Calculated properties

PBEsol ΔSCF on r2SCAN+rVV10 geometries predicts that a surface Ir atom (bonded to H and 9 Ir; level with the adsorbate-free surface's top heavy atom; one of 2 alike) beside reacted SiH2(NEt2)2 (split into C8H20N2Si (on Ir) and 2 × H (on Ir)) on bare Ir(111) (coverage 0.63 per nm²) (remark: its lab check passed, but had no case like this; other products may be lower) has an Ir 4f7/2 core-level binding energy relative to E_F (calibrated against one experimental peak) of 60.33 eV and a ΔE_B(Ir 4f7/2) relative to the substrate line of -0.48 eV.